Task: estimate the DFT-r2SCAN result for interstitial Ti in monoclinic HfO2 (space group P21/c) (net spin 0 μB at charge +2 and 1 μB at charge +1) (remark: the spin is unsure; a lower electronic state was found; such energies were too low in their lab check).
Answer: vertical emission energy if radiative (electron capture at charge +2) 0.49 eV and vertical photoionization energy (electron release from charge +1) 2.10 eV

Task: estimate the DFT-HSE06 result for Fe on Si's site in β-Si3N4 (space group P63/m) (net spin 4 μB at charge 0 and 5 μB at charge -1) (remark: the spin is unsure; may be a broken-symmetry spin state; such energies were too low in their lab check).
Answer: vertical emission energy if radiative (electron capture at charge 0) 4.30 eV and vertical photoionization energy (hole release from charge 0) 1.47 eV

Q: What does DFT-r2SCAN give for interstitial As in diamond cubic Si (space group Fd-3m) (net spin 0 μB at charge +1 and 1 μB at charge 0) (remark: such energies were too low in their lab check)?
A: The vertical emission energy if radiative (electron capture at charge +1) is 0.36 eV and the vertical photoionization energy (hole release from charge +1) is 0.41 eV.